free sheet of graphene, one impact of a neutral 25 eV Cl atom, incident along the normal, on a line that passes 1.10 Å from C at the top and 1.11 Å from C at the top, slab at 0 K, depths below the host's highest atom, negative above it / r2SCAN molecular dynamics (remark: one trajectory, not a mean) / increase in potential energy at t = 52.9 fs 14.04 eV / increase in potential energy at t = 73 fs 9.70 eV / increase in potential energy at t = 90 fs 10.61 eV / increase in potential energy at t = 131.9 fs 9.63 eV
Cl/Al(111) at a coverage of 1.2 atoms/nm², recoil ejection of Cl from the surface, kick along the outward normal to the Cl atom, which has 1 Cl-Al bond to the surface and is outermost, 0.83 nm² cell at 0 K, one trajectory after a recoil of 4.799 eV / r2SCAN molecular dynamics (remark: the fragment may still share charge with the slab where its flight was stopped) / increase in potential energy at t = 10.26 fs 0.66 eV / increase in potential energy at t = 22.32 fs 1.53 eV / increase in potential energy at t = 36.21 fs 2.21 eV / increase in potential energy at t = 49.36 fs 2.65 eV / increase in potential energy at t = 67.1 fs 3.06 eV / increase in potential energy at t = 83.32 fs 3.35 eV
initially bare Mo(100), then modified (added S: 7.6 per nm²), recoil ejection of Mo from the surface, kick along the outward normal to the Mo atom, which has 9 Mo-Mo and 4 Mo-S bonds to the surface and lies 1.25 Å below the highest atom, 0.79 nm² cell at 0 K, one trajectory after a recoil of 8.432 eV / r2SCAN molecular dynamics / increase in potential energy at t = 14.14 fs 0.99 eV / increase in potential energy at t = 26.44 fs 2.45 eV / increase in potential energy at t = 43.42 fs 3.25 eV / increase in potential energy at t = 62.4 fs 4.55 eV / increase in potential energy at t = 80.4 fs 5.44 eV / increase in potential energy at t = 105.36 fs 5.84 eV
(100)-oriented Si slab with a 2×1 reconstruction and every dimer atom singly terminated by H, one impact of a neutral 15 eV Ar atom, incident along the normal, on a line that passes 1.92 Å from Si 1.2 Å below the top and 0.14 Å from Si 2.5 Å below the top, slab at 0 K, depths below the host's highest atom, negative above it / r2SCAN molecular dynamics (remark: one trajectory, not a mean) / increase in potential energy at t = 1.3 fs -0.01 eV / increase in potential energy at t = 8.9 fs 0.03 eV / increase in potential energy at t = 16.6 fs 0.19 eV / increase in potential energy at t = 24.3 fs 0.81 eV / increase in potential energy at t = 32.4 fs 2.89 eV / increase in potential energy at t = 41.7 fs 7.31 eV
fluorinated monoclinic HfO2(-111) at a coverage of 18.3 F nm⁻², one impact of a neutral 25 eV Ar atom, incident at 55° from the normal, on a line that passes 1.85 Å from F 1.2 Å above the top and 0.91 Å from F 0.9 Å above the top, slab at 0 K, depths below the host's highest atom, negative above it / r2SCAN molecular dynamics (remark: the total energy wasn't well conserved; one trajectory, not a mean) / increase in potential energy at t = 1.2 fs 0.00 eV / increase in potential energy at t = 7.1 fs 0.01 eV / increase in potential energy at t = 13 fs 0.04 eV / increase in potential energy at t = 18.9 fs 0.07 eV / increase in potential energy at t = 24.8 fs 0.20 eV / increase in potential energy at t = 30.8 fs 0.87 eV
β-Si3N4(0001) with NH2 and NH coverages of 6.0 and 6.0 nm⁻², one impact of a neutral 50 eV Ar atom, incident along the normal, aimed at a point 0.1 Å from the highest Si atom, on a line that passes 0.52 Å from H 0.9 Å above the top and 0.98 Å from N at the top, slab at 0 K, depths below the host's highest atom, negative above it / r2SCAN molecular dynamics (remark: one trajectory, not a mean) / increase in potential energy at t = 196.1 fs 20.32 eV / increase in potential energy at t = 277 fs 16.35 eV
amorphous SiO2 surface with a free OH density of 1.4 nm⁻², one impact of a neutral 5 eV Cl atom, incident along the normal, on a line that passes 0.34 Å from O 0.6 Å below the top and 1.46 Å from Si 1.2 Å below the top, slab at 0 K, depths below the host's highest atom, negative above it / r2SCAN molecular dynamics (remark: the total energy wasn't well conserved; one trajectory, not a mean; a learned potential made the glass) / increase in potential energy at t = 112.1 fs 1.73 eV / increase in potential energy at t = 152.6 fs 1.82 eV / increase in potential energy at t = 193.1 fs 1.81 eV / increase in potential energy at t = 233.6 fs 1.28 eV
clean (100) surface of TiN, one impact of a neutral 35 eV Ar atom, incident along the normal, aimed at a point 0.1 Å from the highest Ti atom, on a line that passes 0.10 Å from Ti 0.2 Å below the top and 0.10 Å from N 2.2 Å below the top, slab at 0 K, depths below the host's highest atom, negative above it / r2SCAN molecular dynamics (remark: one trajectory, not a mean) / increase in potential energy at t = 1 fs -0.03 eV / increase in potential energy at t = 6 fs -0.05 eV / increase in potential energy at t = 11 fs -0.02 eV / increase in potential energy at t = 16 fs 0.69 eV / increase in potential energy at t = 21.2 fs 8.74 eV / increase in potential energy at t = 25.1 fs 21.49 eV